LAK on r2SCAN geometries gives a Ga atom (bonded to 4 O; 3.77 Å from the defect) at an O vacancy holding one H (charge -1; as H on metal; the missing O was bonded to 3 Ga; nearest metals Ga at 1.8 Å, Ga at 1.8 Å, Ga at 2.0 Å, Ga at 3.3 Å and Ga at 3.6 Å) in a-InGaO (In:Ga = 1:5) (remark: such values missed their lab check; a learned potential made the glass; metals trap two of the electrons, and in HSE06 such forms are almost never as stable as charge +1) a quadrupole coupling C_Q of ⁷¹Ga of 21.8 MHz.